Sr2OIBr (C2/m)
functional: r2SCAN+rVV10
effective electron mass at 18° to the a* axis: 0.34 m_0
electron mass parallel to the b-axis: 0.40 m_0
m_e* at 18° from c: 0.41 m_0

BaCaSi2 (Amm2)
functional: DFT-r2SCAN
ε″ (interband, 3 eV): 12
ε″ (interband, 5 eV): 5.8

Mn₂P₄O₁₃ (#15)
functional: r2SCAN+U+rVV10
computed E_g: 2.04 eV

Ba₈Au₄Zn (#12)
functional: DFT-r2SCAN
Au–Au nearest-neighbor distance: 3.09 Å
NN Ba–Au separation: 3.22 Å
NN Ba–Zn separation: 3.66 Å